Calculated properties

| crystal | symmetry | theory | remark | mixing energy relative to Hf2ZrNi4As4 and Hf2ZrPd4As4 in the I-42m structure [meV atom⁻¹] |
|---|---|---|---|---|
| Hf2ZrNi3PdAs4 | Cm | B1WC | doubtful: it includes the strain energy of another functional's geometry | 6.532 |